Relaxed structures from a DFT study of Fe on W's site at the 1/2⟨111⟩ 71° mixed dislocation in W (Im-3m)

They can include metastable forms and reference structures, such as a clean host or a free molecule. Learned potentials proposed many of the starting structures, and made any amorphous part.

The defect in the dipole's cell (FeW608, net moment 2.7 μB), relaxed in PBEsol with the first 426 atoms held:
609
Lattice="37.532 0 -0.4553 1.2473 31.2353 0.4388 0 0 8.1959" pbc="T T T"
W 36.922 8.81 -0.157
W 33.022 10.916 -0.154
W 36.726 13.341 -0.213
W 25.342 1.913 -0.13
W 33.29 2.059 -0.055
W 29.279 4.149 -0.1
W 21.42 4.219 -0.142
W 37.208 4.397 -0.07
W 25.363 6.362 -0.116
W 33.159 6.452 -0.11
W 17.566 6.561 -0.118
W 29.231 8.595 -0.12
W 21.526 8.669 -0.101
W 25.385 10.83 -0.106
W 17.797 11.057 -0.054
W 29.192 13.066 -0.135
W 21.614 13.177 -0.065
W 37.399 0.061 0.01
W 13.908 8.953 -0.039
W 6.756 9.249 0.12
W 10.371 11.446 0.058
W 2.994 11.273 0.212
W 26.29 24.372 0.174
W 22.369 26.709 0.159
W 22.564 31.059 0.244
W 3.523 6.744 0.343
W 26.559 28.706 0.284
W 30.724 26.583 0.443
W 30.574 30.956 0.372
W 3.838 2.419 0.469
W 34.691 28.949 0.456
W 7.907 4.784 0.565
W 35.304 20.107 0.642
W 34.958 24.601 0.555
W 20.04 2.066 0.737
W 11.978 2.424 0.666
W 35.546 11.012 0.735
W 35.432 15.554 0.689
W 31.661 17.626 0.715
W 31.445 22.164 0.694
W 27.98 1.911 0.811
W 24.043 4.155 0.781
W 31.907 4.207 0.823
W 16.131 4.413 0.751
W 27.957 6.356 0.797
W 20.171 6.474 0.792
W 35.771 6.537 0.798
W 12.288 6.76 0.789
W 24.091 8.611 0.802
W 31.803 8.641 0.783
W 16.423 8.842 0.838
W 27.934 10.818 0.79
W 20.313 10.959 0.836
W 24.13 13.098 0.822
W 31.718 13.124 0.751
W 27.919 15.289 0.785
W 24.166 17.601 0.849
W 27.91 19.725 0.782
W 35.968 2.169 0.872
W 12.826 11.303 0.92
W 20.399 15.504 0.876
W 24.369 22.143 0.865
W 9.076 9.259 1.008
W 1.271 26.945 0.972
W 5.451 11.428 1.072
W 1.678 13.475 1.123
W 1.591 18.018 1.079
W 25.101 26.576 1.12
W 21.138 28.942 1.104
W 1.912 8.925 1.174
W 25.244 30.956 1.188
W 2.36 4.516 1.311
W 6.277 6.861 1.318
W 29.261 28.708 1.277
W 33.258 31.059 1.315
W 2.561 0.18 1.399
W 6.558 2.53 1.437
W 29.542 24.377 1.395
W 33.459 26.722 1.402
W 37.383 29.07 1.386
W 37.806 20.226 1.523
W 33.908 22.313 1.539
W 37.581 24.701 1.46
W 14.682 2.297 1.61
W 10.719 4.663 1.593
W 34.229 13.221 1.635
W 37.92 15.684 1.569
W 34.142 17.763 1.59
W 30.37 19.81 1.641
W 22.698 1.971 1.667
W 30.627 1.967 1.747
W 26.66 4.128 1.707
W 18.784 4.309 1.671
W 34.549 4.293 1.742
W 22.768 6.404 1.702
W 30.556 6.389 1.712
W 14.949 6.658 1.708
W 26.66 8.584 1.707
W 18.968 8.748 1.732
W 34.368 8.715 1.682
W 30.483 10.849 1.685
W 22.843 10.88 1.731
W 26.659 13.057 1.709
W 30.436 15.331 1.663
W 26.661 17.521 1.716
W 26.745 21.979 1.705
W 11.452 9.096 1.848
W 15.3 11.17 1.795
W 19.111 13.28 1.779
W 22.894 15.396 1.759
W 22.994 19.936 1.793
W 7.911 11.514 1.931
W 23.532 24.479 1.924
W 4.376 9.074 2.019
W 4.16 13.613 1.998
W 23.842 28.814 2.048
W 19.877 31.177 2.043
W 0.517 11.131 2.072
W 27.912 26.455 2.149
W 27.909 30.916 2.146
W 0.861 6.637 2.158
W 31.981 28.82 2.245
W 35.952 31.177 2.249
W 1.129 2.289 2.257
W 5.096 4.655 2.27
W 36.144 26.841 2.329
W 9.261 2.533 2.429
W 36.43 22.428 2.415
W 32.297 24.494 2.371
W 17.369 2.176 2.541
W 9.531 6.867 2.54
W 36.726 13.341 2.519
W 32.94 15.429 2.542
W 36.627 17.897 2.471
W 32.826 19.965 2.501
W 25.342 1.913 2.602
W 29.279 4.149 2.632
W 21.42 4.219 2.59
W 13.451 4.529 2.555
W 25.363 6.362 2.616
W 33.159 6.452 2.622
W 17.566 6.561 2.614
W 29.231 8.595 2.612
W 21.526 8.669 2.631
W 36.922 8.81 2.575
W 25.385 10.83 2.626
W 33.022 10.916 2.578
W 29.192 13.066 2.597
W 25.4 15.314 2.639
W 29.167 17.53 2.582
W 29.065 21.989 2.593
W 37.399 0.061 2.742
W 33.29 2.059 2.677
W 37.208 4.397 2.662
W 13.908 8.953 2.693
W 17.797 11.057 2.678
W 21.614 13.177 2.667
W 21.683 17.723 2.705
W 25.449 19.793 2.655
W 10.371 11.446 2.79
W 2.529 29.18 2.769
W 6.756 9.249 2.852
W 2.994 11.273 2.944
W 2.88 15.809 2.904
W 26.289 24.372 2.905
W 22.369 26.709 2.891
W 26.559 28.706 3.016
W 22.564 31.059 2.976
W 3.523 6.744 3.075
W 30.574 30.956 3.104
W 3.838 2.419 3.201
W 30.724 26.583 3.175
W 34.69 28.949 3.188
W 7.907 4.784 3.297
W 34.958 24.601 3.287
W 11.978 2.424 3.398
W 35.432 15.554 3.421
W 31.661 17.626 3.447
W 35.304 20.107 3.374
W 31.445 22.164 3.426
W 27.98 1.911 3.543
W 20.04 2.066 3.469
W 24.043 4.155 3.513
W 16.131 4.413 3.483
W 27.957 6.356 3.529
W 20.171 6.474 3.524
W 35.771 6.537 3.53
W 12.288 6.76 3.521
W 24.091 8.611 3.534
W 31.803 8.641 3.515
W 27.934 10.818 3.522
W 35.546 11.012 3.467
W 31.718 13.124 3.483
W 27.919 15.289 3.517
W 27.909 19.725 3.514
W 35.968 2.169 3.604
W 31.907 4.207 3.555
W 16.423 8.842 3.57
W 20.313 10.959 3.568
W 24.13 13.098 3.554
W 20.399 15.504 3.608
W 24.166 17.601 3.581
W 24.369 22.143 3.597
W 9.076 9.259 3.741
W 12.826 11.303 3.652
W 1.271 26.945 3.704
W 5.451 11.428 3.804
W 1.591 18.018 3.811
W 21.138 28.942 3.835
W 1.912 8.925 3.906
W 1.678 13.475 3.855
W 25.101 26.576 3.852
W 25.244 30.956 3.92
W 2.36 4.516 4.043
W 6.277 6.861 4.05
W 29.261 28.708 4.009
W 33.258 31.059 4.047
W 2.561 0.18 4.131
W 29.542 24.378 4.127
W 33.459 26.722 4.134
W 37.383 29.07 4.118
W 6.558 2.53 4.169
W 37.581 24.701 4.192
W 14.682 2.297 4.342
W 10.719 4.663 4.325
W 37.92 15.684 4.301
W 34.142 17.763 4.322
W 37.806 20.226 4.255
W 33.908 22.313 4.271
W 22.698 1.971 4.399
W 26.66 4.128 4.439
W 18.784 4.309 4.403
W 22.768 6.404 4.434
W 30.556 6.389 4.444
W 14.949 6.658 4.44
W 26.66 8.584 4.439
W 34.368 8.715 4.414
W 30.483 10.849 4.417
W 26.659 13.057 4.441
W 34.229 13.221 4.367
W 30.436 15.331 4.395
W 26.661 17.521 4.448
W 30.37 19.81 4.373
W 26.745 21.979 4.436
W 30.627 1.967 4.479
W 34.549 4.293 4.474
W 18.968 8.748 4.464
W 22.843 10.88 4.463
W 15.3 11.17 4.526
W 19.111 13.28 4.511
W 22.894 15.396 4.491
W 22.995 19.936 4.525
W 11.452 9.096 4.58
W 7.911 11.514 4.663
W 4.16 13.613 4.73
W 23.532 24.479 4.656
W 4.376 9.074 4.751
W 0.517 11.131 4.804
W 23.842 28.814 4.78
W 19.877 31.177 4.775
W 0.861 6.637 4.89
W 27.912 26.455 4.881
W 27.908 30.916 4.878
W 1.129 2.289 4.989
W 5.096 4.655 5.002
W 31.981 28.82 4.977
W 35.952 31.177 4.981
W 36.43 22.428 5.147
W 32.297 24.494 5.102
W 36.144 26.841 5.061
W 9.261 2.533 5.161
W 36.627 17.897 5.203
W 32.826 19.965 5.233
W 25.342 1.913 5.334
W 17.369 2.176 5.273
W 21.42 4.219 5.322
W 13.451 4.529 5.287
W 25.363 6.362 5.348
W 17.566 6.561 5.346
W 9.53 6.866 5.272
W 29.231 8.595 5.344
W 36.922 8.81 5.307
W 33.022 10.916 5.31
W 29.192 13.066 5.329
W 36.726 13.341 5.251
W 32.94 15.429 5.274
W 29.167 17.53 5.314
W 29.065 21.989 5.325
W 33.29 2.059 5.409
W 29.279 4.149 5.364
W 37.207 4.397 5.394
W 33.159 6.452 5.354
W 21.526 8.669 5.363
W 13.908 8.953 5.425
W 25.385 10.83 5.358
W 17.797 11.057 5.41
W 21.614 13.177 5.399
W 25.4 15.314 5.371
W 21.683 17.723 5.437
W 25.449 19.793 5.387
W 37.399 0.061 5.474
W 10.371 11.446 5.522
W 2.529 29.18 5.501
W 6.756 9.249 5.584
W 2.88 15.809 5.636
W 26.29 24.372 5.637
W 22.369 26.709 5.623
W 2.994 11.273 5.676
W 26.559 28.706 5.748
W 22.564 31.059 5.708
W 3.523 6.744 5.807
W 30.574 30.956 5.836
W 3.838 2.419 5.933
W 30.724 26.583 5.907
W 34.69 28.949 5.92
W 7.907 4.784 6.029
W 34.958 24.601 6.019
W 11.978 2.424 6.13
W 35.304 20.107 6.106
W 20.04 2.066 6.201
W 24.043 4.155 6.245
W 16.131 4.413 6.215
W 31.803 8.641 6.246
W 35.546 11.012 6.199
W 31.718 13.124 6.215
W 27.919 15.289 6.249
W 35.432 15.554 6.153
W 31.661 17.626 6.179
W 27.909 19.725 6.246
W 31.445 22.164 6.158
W 27.98 1.911 6.275
W 35.968 2.169 6.336
W 31.907 4.207 6.287
W 27.957 6.356 6.261
W 20.171 6.474 6.256
W 35.771 6.537 6.262
W 12.288 6.76 6.253
W 24.091 8.611 6.266
W 16.423 8.842 6.302
W 27.934 10.818 6.254
W 20.313 10.959 6.3
W 24.13 13.098 6.286
W 20.399 15.504 6.34
W 24.166 17.601 6.313
W 24.369 22.143 6.329
W 12.826 11.303 6.384
W 1.271 26.945 6.436
W 9.076 9.26 6.472
W 5.451 11.428 6.536
W 1.591 18.018 6.543
W 1.912 8.925 6.638
W 1.678 13.475 6.587
W 25.101 26.576 6.584
W 21.138 28.942 6.567
W 29.261 28.708 6.741
W 25.244 30.956 6.652
W 2.36 4.516 6.775
W 6.277 6.861 6.782
W 33.258 31.059 6.779
W 2.561 0.18 6.863
W 6.558 2.53 6.901
W 29.542 24.377 6.859
W 37.581 24.701 6.924
W 33.459 26.722 6.866
W 37.383 29.07 6.85
W 37.92 15.684 7.033
W 37.806 20.226 6.987
W 33.908 22.313 7.003
W 22.698 1.971 7.132
W 14.682 2.297 7.074
W 18.784 4.309 7.135
W 10.719 4.663 7.057
W 34.368 8.715 7.146
W 30.483 10.849 7.149
W 34.229 13.221 7.099
W 30.436 15.331 7.127
W 34.142 17.763 7.054
W 30.37 19.81 7.105
W 30.627 1.967 7.211
W 26.66 4.128 7.171
W 34.549 4.293 7.206
W 22.768 6.404 7.166
W 30.556 6.389 7.176
W 14.949 6.658 7.172
W 26.66 8.584 7.171
W 18.968 8.748 7.196
W 22.843 10.88 7.195
W 26.659 13.057 7.173
W 19.111 13.28 7.243
W 22.894 15.396 7.223
W 26.661 17.521 7.18
W 26.745 21.979 7.169
W 11.452 9.096 7.312
W 15.3 11.17 7.259
W 22.995 19.936 7.257
W 7.911 11.514 7.395
W 23.532 24.479 7.388
W 4.376 9.074 7.483
W 0.517 11.131 7.536
W 4.16 13.613 7.462
W 23.842 28.814 7.512
W 19.877 31.177 7.507
W 0.861 6.637 7.622
W 27.912 26.455 7.613
W 27.909 30.916 7.61
W 1.129 2.289 7.721
W 5.096 4.655 7.734
W 31.981 28.82 7.709
W 35.952 31.177 7.713
W 32.297 24.494 7.835
W 36.144 26.841 7.793
W 9.261 2.532 7.893
W 36.627 17.897 7.935
W 36.43 22.428 7.879
W 17.369 2.176 8.005
W 13.451 4.529 8.019
W 9.531 6.866 8.004
W 32.94 15.429 8.006
W 29.167 17.53 8.046
W 32.826 19.965 7.965
W 25.4 15.314 8.103
W 25.449 19.793 8.119
W 29.065 21.989 8.057
W 21.683 17.723 8.169
W 2.529 29.18 8.234
W 2.88 15.809 8.368
W 6.654 13.71 0.131
W 7.912 0.321 0.568
W 15.942 0.061 0.672
W 16.619 13.394 0.892
W 16.706 17.963 0.935
W 20.519 20.07 0.919
W 9.16 13.719 0.997
W 12.926 15.847 0.955
W 9.165 18.187 1.004
W 5.342 20.392 1.029
W 12.968 20.379 0.973
W 1.454 22.524 1.032
W 16.847 22.491 0.982
W 9.183 22.654 0.995
W 20.87 24.581 1.006
W 5.269 24.849 1.002
W 13.041 24.816 1.001
W 17.033 26.927 1.043
W 9.163 27.106 1.007
W 5.194 29.271 0.968
W 13.121 29.263 1.047
W 5.386 15.909 1.051
W 10.575 0.28 1.526
W 15.42 15.738 1.838
W 19.199 17.848 1.822
W 11.655 13.641 1.864
W 7.904 15.954 1.929
W 11.691 18.147 1.891
W 15.503 20.283 1.878
W 7.891 20.424 1.923
W 19.394 22.397 1.876
W 4.021 22.598 1.931
W 11.73 22.628 1.896
W 15.645 24.763 1.922
W 7.868 24.88 1.916
W 3.915 27.031 1.891
W 11.778 27.078 1.932
W 7.842 29.324 1.903
W 4.105 18.116 1.963
W 19.687 26.825 1.963
W 15.779 29.171 1.978
W 5.247 0.281 2.342
W 13.255 0.178 2.469
W 14.136 13.517 2.74
W 17.909 15.622 2.723
W 10.42 15.929 2.806
W 14.203 18.07 2.778
W 6.632 18.176 2.849
W 18.021 20.184 2.768
W 10.439 20.415 2.816
W 21.911 22.286 2.753
W 6.599 22.644 2.833
W 14.287 22.57 2.812
W 18.252 24.677 2.832
W 2.663 24.786 2.824
W 10.461 24.871 2.827
W 6.544 27.089 2.814
W 10.479 29.323 2.844
W 6.654 13.71 2.863
W 2.801 20.324 2.868
W 14.395 27.012 2.854
W 18.45 29.061 2.905
W 7.912 0.321 3.3
W 15.942 0.061 3.404
W 16.619 13.394 3.624
W 9.161 13.72 3.728
W 12.926 15.847 3.687
W 16.707 17.962 3.667
W 9.167 18.191 3.738
W 20.519 20.07 3.651
W 12.974 20.365 3.719
W 16.843 22.491 3.716
W 9.168 22.655 3.742
W 20.869 24.58 3.737
W 5.267 24.849 3.734
W 13.048 24.828 3.748
W 9.166 27.102 3.741
W 5.195 29.271 3.7
W 5.386 15.91 3.783
W 5.341 20.392 3.761
W 1.454 22.524 3.764
W 17.034 26.928 3.776
W 13.122 29.264 3.779
W 10.575 0.281 4.258
W 11.655 13.64 4.596
W 15.419 15.738 4.57
W 19.199 17.848 4.554
W 11.691 18.147 4.625
W 15.503 20.282 4.611
W 19.395 22.397 4.608
W 7.868 24.88 4.649
W 3.915 27.031 4.623
W 7.841 29.325 4.635
W 7.904 15.953 4.66
W 4.105 18.116 4.695
W 7.891 20.423 4.656
W 4.022 22.598 4.663
W 11.73 22.628 4.659
W 15.645 24.762 4.655
W 19.687 26.825 4.695
W 11.776 27.079 4.665
W 15.777 29.17 4.71
W 5.246 0.281 5.074
W 13.255 0.179 5.201
W 14.137 13.516 5.472
W 17.909 15.621 5.455
W 10.421 15.929 5.538
W 14.205 18.065 5.512
W 18.02 20.184 5.501
W 21.911 22.286 5.485
W 6.545 27.088 5.546
W 6.654 13.71 5.595
W 6.632 18.176 5.581
W 2.8 20.324 5.6
W 10.445 20.429 5.563
W 6.595 22.644 5.567
W 14.272 22.57 5.559
W 18.25 24.676 5.564
W 2.662 24.786 5.556
W 10.469 24.857 5.574
W 14.398 27.015 5.588
W 18.45 29.062 5.637
W 10.48 29.322 5.576
W 7.912 0.321 6.032
W 15.942 0.06 6.136
W 16.619 13.394 6.356
W 12.926 15.848 6.42
W 16.706 17.963 6.4
W 20.519 20.07 6.383
W 16.847 22.491 6.445
W 5.195 29.271 6.432
W 9.16 13.72 6.46
W 5.386 15.909 6.515
W 9.165 18.187 6.467
W 5.343 20.392 6.493
W 12.969 20.375 6.454
W 1.454 22.524 6.496
W 9.179 22.655 6.477
W 20.869 24.581 6.47
W 5.269 24.849 6.467
W 13.042 24.819 6.482
W 17.033 26.927 6.507
W 9.163 27.106 6.471
W 13.121 29.263 6.511
W 10.575 0.281 6.99
W 11.655 13.64 7.328
W 15.42 15.737 7.302
W 19.199 17.848 7.286
W 15.499 20.285 7.342
W 19.395 22.397 7.34
W 7.904 15.953 7.393
W 4.105 18.116 7.427
W 11.691 18.15 7.356
W 7.895 20.426 7.388
W 4.021 22.598 7.395
Fe 11.729 22.626 7.375
W 15.641 24.761 7.386
W 7.872 24.878 7.38
W 19.687 26.825 7.427
W 3.915 27.031 7.355
W 11.777 27.074 7.396
W 15.779 29.171 7.441
W 7.841 29.325 7.367
W 5.247 0.281 7.806
W 13.255 0.178 7.933
W 14.136 13.517 8.204
W 17.909 15.621 8.187
W 14.204 18.067 8.244
W 18.019 20.185 8.232
W 21.911 22.286 8.216
W 10.421 15.93 8.27
W 6.633 18.177 8.312
W 2.801 20.323 8.332
W 10.445 20.426 8.276
W 6.595 22.644 8.299
W 14.276 22.572 8.273
W 18.249 24.677 8.295
W 2.663 24.786 8.288
W 10.467 24.861 8.288
W 14.398 27.015 8.32
W 6.545 27.087 8.278
W 10.48 29.321 8.307
W 18.45 29.061 8.369
